Computed values

crystal	symmetry	system	method	remark	ΔEf [eV]
ordered InP0.8Sb0.2	Cm, No. 8	neutral missing P atom (site 1 of 4), 30-atom cell, from the pure elements	PET-OMat-S (machine-learned potential)	-	2.19
TaMoSe4	P-6m2, No. 187	neutral Cu interstitial, 24-atom cell, from the pure elements	DFT (LDA)	doubtful: it includes the strain energy of another functional's geometry	0.12
Ga7PAs4Sb2	Cm, No. 8	neutral antisite As on the Ga sublattice (site 5 of 7), 42-atom cell, from the pure elements	DFT-r2SCAN	-	2.29
Si5C3Ge2	Cm	neutral Si-on-C antisite (site 1 of 3), 30-atom cell, from the pure elements	DFT-PBEsol	doubtful: it includes the strain energy of another functional's geometry	1.27
NiAs-type MnTe	-	neutral missing Te atom, 36-atom cell, Mn-rich	DFT-r2SCAN	doubtful: it includes the strain energy of another functional's geometry	2.30
InAlPAs	R3m, No. 160	neutral As interstitial, 32-atom cell, from the pure elements	SevenNet-0+D3(BJ) (machine-learned potential)	-	1.96
CuAl3	C2/m, No. 12	neutral antisite Al on the Cu sublattice, 48-atom cell, Cu-rich	PET-MAD-S 1.6 (machine-learned potential)	-	0.35
ordered Ge0.7Si0.3	Cm, No. 8	neutral missing Si atom (site 3 of 3), 30-atom cell, Ge-rich	PET-OMat-S (machine-learned potential)	-	2.77